Calculations on the reaction O(g) → O(surface) on O adsorbed on clean Rh(100), coverage 0.9 nm⁻² (1.15 nm² surface cell) with r²SCAN+rVV10 (remark: this method missed its lab check; its electronic state is in doubt) yield a mean reaction energy (from zero up to this coverage) of -5.16 eV.
With harmonic transition-state theory on rev-vdW-DF2, we obtain for the reaction cyclo[CH(SiI2)CHCHCHCH]* → (Cp)* + SiI2* on Si-terminated C49-TiSi2(021) (axes a < c < b) (remark: this method missed its lab check on barriers; an adsorbate has partly split) a log10 of the backward rate constant in s⁻¹ (300 °C, per site at unit coverages) of 0.3.